Calculated properties

Task: estimate the DFT-r2SCAN result for BaRu(BO3)2 (R-3c).
Answer: hole eff. mass (ab plane) 1.9 m_0

Q: What does r²SCAN+rVV10 give for AcSeI (P4/nmm)?
A: The hole eff. mass (ab plane) is 1.2 m_0 and the hole effective mass along c is 0.56 m_0.

Task: estimate the r²SCAN+U result for Mn$_{9}$(PO$_{4}$)$_{8}$ (P$\bar{1}$).
Answer: hole effective mass along the b axis 16 m_0

Q: What does r²SCAN+rVV10 give for Ge(BF$_{4}$)$_{2}$ (C2/m)?
A: The hole effective mass along c is 1.4 m_0 and the hole effective mass along the b axis is 4.2 m_0.